DFT results

When Al on Si's site with added H near the interface of nitrided SiO2 on 4H-SiC(11-20) (2.1 Å into the 4H-SiC from interface 1) is calculated with r²SCAN (remark: one site in one model; its depth differs with its charge; this method missed its lab check), the N-H bond length (charge state 0) is 1.024 Å, the harmonic N-H stretch wavenumber (charge state 0) is 3403 cm-1, the anharmonic N-H stretch wavenumber (charge state 0) is 3257 cm-1, the harmonic N-D stretch wavenumber (charge state 0) is 2487 cm-1 and the anharmonic N-D stretch wavenumber (charge state 0) is 2408 cm-1.

When a Si dangling bond (backed by two Si and one O) with added NH2 near the interface of SiO2 on Si0.75Ge0.25(001) strained to Si (at a depth of 0.8 Å in the Si0.75Ge0.25 from interface 2) is calculated with r²SCAN (remark: one site in one model; its depth differs with its charge; this method missed its lab check), the N-H bond length (charge state 0) is 1.009 Å, the harmonic N-H stretch wavenumber (charge state 0) is 3559 cm-1, the anharmonic N-H stretch wavenumber (charge state 0) is 3407 cm-1, the harmonic N-D stretch wavenumber (charge state 0) is 2600 cm-1 and the anharmonic N-D stretch wavenumber (charge state 0) is 2519 cm-1.

When a Si dangling bond (backed by one Ge, one O and one Si) with added NH2 near the interface of HfO2/SiO2 on Si0.5Ge0.5(001) strained to Si (0.6 Å into the Si0.5Ge0.5 from interface 1, the upper (001) face of Si0.5Ge0.5 against SiO2) is calculated with r²SCAN (remark: one site in one model; this method missed its lab check), the N-H bond length (charge state 0) is 1.009 Å, the harmonic N-H stretch wavenumber (charge state 0) is 3572 cm-1, the anharmonic N-H stretch wavenumber (charge state 0) is 3424 cm-1, the harmonic N-D stretch wavenumber (charge state 0) is 2610 cm-1 and the anharmonic N-D stretch wavenumber (charge state 0) is 2531 cm-1.